First-principles data

DD-RSH-CAM run on Al3YN4 (#8), W_Y center, an ordered alloy finished: d_NN(W–N) at q = +3 = 1.83 Å, tungsten displacement from the lattice site in the +3 charge state = 0.03 Å, d_NN(W–N) at q = +2 = 1.88 Å, tungsten displacement from the lattice site in the +2 charge state = 0.01 Å, d_NN(W–N) at q = +1 = 1.95 Å, tungsten displacement from the lattice site in the +1 charge state = 0.14 Å